Calculated properties

orthorhombic NaSrPd4 (Cmmm), (001) slab | LDA | γ_surf: 1.26 J m⁻²
ScRhGe (Pnma), (101) surface | r²SCAN | γ_surf: 1.48 J m⁻²
tetragonal yttrium oxytelluride (I4/mmm), (103) slab | r²SCAN+rVV10 | γ_surf: 0.96 J m⁻²
BaSr2Pt3 (P-62m), (10-11) surface | r²SCAN+rVV10 | γ_surf: 1.00 J m⁻²
beta-molybdenum diboride (R-3m), (10-17) slab | r²SCAN+rVV10 | γ_surf: 3.23 J m⁻²
monoclinic Cu2CdI4 (C2/m), (10-1) slab | optB86b-vdW | γ_surf: 0.20 J m⁻²
Ac2Ir5B4 (Fmmm), (011) surface | GGA-PBE | γ_surf: 1.50 J m⁻²
orthorhombic Y2Ni2Pb (Cmmm), (111) slab, NSP calculation | r²SCAN+rVV10 | γ_surf: 1.32 J m⁻²
trigonal WSiO5 (P321), (0001) slab | r²SCAN+rVV10 | γ_surf: 0.82 J m⁻²
hexagonal CaCuAs (P63/mmc), (0001) slab | r²SCAN | γ_surf: 1.11 J m⁻²
tetragonal KCu2Se2 (I4/mmm), (103) slab | GGA-PBE | γ_surf: 0.21 J m⁻²
CsAg3MgTe3 (Pmm2), (001) surface | r²SCAN+rVV10 | γ_surf: 0.35 J m⁻²
hexagonal SrMo2N3 (P-6m2), (0001) slab, different surface termination | r²SCAN+rVV10 | γ_surf: 3.19 J m⁻²
tetragonal Sc2Ru (I4/mmm), (001) slab | GGA-PBE | γ_surf: 0.80 J m⁻²
B19 VPt (Pmma), (001) surface | r²SCAN+rVV10 | γ_surf: 2.51 J m⁻²
rhombohedral KNi12B6 (R-3m), (13-41) slab, NSP calculation | r²SCAN | γ_surf: 2.05 J m⁻²